DFT results

- Nb$_4$MoSb$_4$ (space group I4/m): r2SCAN V$_{zz}$ at the Nb nucleus -3.31 ×10²¹ V/m², asymmetry parameter of the electric field gradient at Nb 0.69, absolute value of the nuclear quadrupole coupling constant of niobium 25.6 MHz, max. NQR freq. (Nb) 4.10 MHz, V$_{zz}$ at the Mo nucleus -5.07 ×10²¹ V/m², asymmetry parameter of the electric field gradient at Mo 0.00
- TmAsSe (space group Pnma): r2SCAN V$_{zz}$ at the As nucleus -31.9 ×10²¹ V/m², asymmetry parameter of the electric field gradient at As 0.18, absolute value of the nuclear quadrupole coupling constant of arsenic 240 MHz, max. NQR freq. (As) 120 MHz, V$_{zz}$ at the Se nucleus -3.95 ×10²¹ V/m², asymmetry parameter of the electric field gradient at Se 0.26
- LaY$_2$Ir$_7$Cu$_2$ (space group R-3m): r2SCAN V$_{zz}$ at the Cu nucleus -5.51 ×10²¹ V/m², asymmetry parameter of the electric field gradient at Cu 0.00, absolute value of the nuclear quadrupole coupling constant of copper 29.3 MHz, max. NQR freq. (Cu) 14.6 MHz
- CaSc$_2$Au$_3$ (space group P4/mmm): r2SCAN V$_{zz}$ at the Ca nucleus -1.82 ×10²¹ V/m², asymmetry parameter of the electric field gradient at Ca 0.00, absolute value of the nuclear quadrupole coupling constant of calcium 1.79 MHz, max. NQR freq. (Ca) 0.384 MHz, V$_{zz}$ at the Sc nucleus 0.73 ×10²¹ V/m², asymmetry parameter of the electric field gradient at Sc 0.00
- C$_{12}$H$_{42}$Cl$_{14}$N$_6$Pb (space group P-1): r2SCAN+rVV10 V$_{zz}$ at the Pb nucleus -8.54 ×10²¹ V/m², asymmetry parameter of the electric field gradient at Pb 0.70
- Fr$_4$HfS$_4$ (space group I-42m): r2SCAN+rVV10 V$_{zz}$ at the Fr nucleus 12.9 ×10²¹ V/m², asymmetry parameter of the electric field gradient at Fr 0.34, V$_{zz}$ at the Hf nucleus -1.37 ×10²¹ V/m², asymmetry parameter of the electric field gradient at Hf 0.00, absolute value of the nuclear quadrupole coupling constant of hafnium 112 MHz, max. NQR freq. (Hf) 24.0 MHz
- Sr$_2$CaO$_3$ (space group Fddd): r2SCAN V$_{zz}$ at the Ca nucleus 0.55 ×10²¹ V/m², asymmetry parameter of the electric field gradient at Ca 0.06, absolute value of the nuclear quadrupole coupling constant of calcium 0.546 MHz, max. NQR freq. (Ca) 0.117 MHz
- orthorhombic C2H4AlCl4Cu (space group Pna2_1): r2SCAN+rVV10 V$_{zz}$ at the Cu nucleus 5.42 ×10²¹ V/m², asymmetry parameter of the electric field gradient at Cu 0.29, absolute value of the nuclear quadrupole coupling constant of copper 28.8 MHz, max. NQR freq. (Cu) 14.6 MHz, V$_{zz}$ at the Al nucleus 1.29 ×10²¹ V/m², asymmetry parameter of the electric field gradient at Al 0.89
- Pd$_5$Si (space group C2/m): r2SCAN V$_{zz}$ at the Si nucleus 1.74 ×10²¹ V/m², asymmetry parameter of the electric field gradient at Si 0.66
- TiHg$_2$Cd (space group P4/mmm): r2SCAN V$_{zz}$ at the Ti nucleus 0.19 ×10²¹ V/m², asymmetry parameter of the electric field gradient at Ti 0.00, absolute value of the nuclear quadrupole coupling constant of titanium 1.13 MHz, max. NQR freq. (Ti) 0.243 MHz, V$_{zz}$ at the Cd nucleus 7.78 ×10²¹ V/m², asymmetry parameter of the electric field gradient at Cd 0.00
- La$_4$SbTeS$_2$ (space group Imma): r2SCAN+rVV10 V$_{zz}$ at the Sb nucleus -1.14 ×10²¹ V/m², asymmetry parameter of the electric field gradient at Sb 0.69, absolute value of the nuclear quadrupole coupling constant of antimony 14.9 MHz, max. NQR freq. (Sb) 4.16 MHz, V$_{zz}$ at the Te nucleus -4.09 ×10²¹ V/m², asymmetry parameter of the electric field gradient at Te 0.16
- Y$_5$RuIn$_4$ (space group P4/mmm): r2SCAN V$_{zz}$ at the Ru nucleus 5.11 ×10²¹ V/m², asymmetry parameter of the electric field gradient at Ru 0.00, absolute value of the nuclear quadrupole coupling constant of ruthenium 56.9 MHz, max. NQR freq. (Ru) 17.1 MHz
- C15H11FO (space group Cc): r2SCAN+rVV10 V$_{zz}$ at the O nucleus -17.3 ×10²¹ V/m², asymmetry parameter of the electric field gradient at O 0.14, absolute value of the nuclear quadrupole coupling constant of oxygen 10.7 MHz, max. NQR freq. (O) 3.21 MHz, V$_{zz}$ at the F nucleus 27.2 ×10²¹ V/m², asymmetry parameter of the electric field gradient at F 0.21
- TaRh2Zn (space group I4/mmm): r2SCAN V$_{zz}$ at the Ta nucleus -3.51 ×10²¹ V/m², asymmetry parameter of the electric field gradient at Ta 0.00, absolute value of the nuclear quadrupole coupling constant of tantalum 269 MHz, max. NQR freq. (Ta) 57.6 MHz, V$_{zz}$ at the Rh nucleus 2.58 ×10²¹ V/m², asymmetry parameter of the electric field gradient at Rh 0.00
- Li$_2$BaMg$_2$Ge$_2$ (space group R-3m): r2SCAN V$_{zz}$ at the Li nucleus 0.26 ×10²¹ V/m², asymmetry parameter of the electric field gradient at Li 0.00, absolute value of the nuclear quadrupole coupling constant of lithium 0.252 MHz, max. NQR freq. (Li) 0.126 MHz, V$_{zz}$ at the Ba nucleus -6.30 ×10²¹ V/m², asymmetry parameter of the electric field gradient at Ba 0.00
- Sr$_2$Ag$_3$Ge (space group Pmm2): r2SCAN V$_{zz}$ at the Ge nucleus 8.96 ×10²¹ V/m², asymmetry parameter of the electric field gradient at Ge 0.47, absolute value of the nuclear quadrupole coupling constant of germanium 42.5 MHz, max. NQR freq. (Ge) 6.95 MHz
- tetragonal Ag2EuSrTe2F2 (space group P4mm): r2SCAN V$_{zz}$ at the Eu nucleus 8.22 ×10²¹ V/m², asymmetry parameter of the electric field gradient at Eu 0.00, absolute value of the nuclear quadrupole coupling constant of europium 179 MHz, max. NQR freq. (Eu) 53.8 MHz, V$_{zz}$ at the F nucleus 0.73 ×10²¹ V/m², asymmetry parameter of the electric field gradient at F 0.82
- La$_4$Cu$_3$MoO$_{12}$ (space group P2$_1$/m): r2SCAN+U V$_{zz}$ at the Mo nucleus -8.30 ×10²¹ V/m², asymmetry parameter of the electric field gradient at Mo 0.14, absolute value of the nuclear quadrupole coupling constant of molybdenum 4.41 MHz, max. NQR freq. (Mo) 1.32 MHz
- SrRh$_2$GeP (space group I4mm): r2SCAN V$_{zz}$ at the Ge nucleus -0.26 ×10²¹ V/m², asymmetry parameter of the electric field gradient at Ge 0.00, absolute value of the nuclear quadrupole coupling constant of germanium 1.23 MHz, max. NQR freq. (Ge) 0.206 MHz, V$_{zz}$ at the P nucleus -0.78 ×10²¹ V/m², asymmetry parameter of the electric field gradient at P 0.00
- Ni$_3$Zn$_2$As (space group R-3m): r2SCAN V$_{zz}$ at the Ni nucleus 4.62 ×10²¹ V/m², asymmetry parameter of the electric field gradient at Ni 0.42, absolute value of the nuclear quadrupole coupling constant of nickel 18.1 MHz, max. NQR freq. (Ni) 9.30 MHz, V$_{zz}$ at the Zn nucleus -4.39 ×10²¹ V/m², asymmetry parameter of the electric field gradient at Zn 0.00
- Ba$_4$LaPu$_3$O$_{12}$ (space group C2/m): r2SCAN+U V$_{zz}$ at the La nucleus 8.86 ×10²¹ V/m², asymmetry parameter of the electric field gradient at La 0.03, absolute value of the nuclear quadrupole coupling constant of lanthanum 44.1 MHz, max. NQR freq. (La) 9.45 MHz
- TaNb$_{14}$Pt (space group Cmmm): r2SCAN V$_{zz}$ at the Ta nucleus 24.7 ×10²¹ V/m², asymmetry parameter of the electric field gradient at Ta 0.25, absolute value of the nuclear quadrupole coupling constant of tantalum 1893 MHz, max. NQR freq. (Ta) 403 MHz
- Tl$_5$SbSe$_4$ (space group C2/m): r2SCAN+rVV10 V$_{zz}$ at the Sb nucleus -1.23 ×10²¹ V/m², asymmetry parameter of the electric field gradient at Sb 0.50, absolute value of the nuclear quadrupole coupling constant of antimony 16.2 MHz, max. NQR freq. (Sb) 4.64 MHz
- HfS (space group P6$_3$/mmc): r2SCAN V$_{zz}$ at the S nucleus 4.26 ×10²¹ V/m², asymmetry parameter of the electric field gradient at S 0.00, absolute value of the nuclear quadrupole coupling constant of sulfur 7.15 MHz, max. NQR freq. (S) 3.57 MHz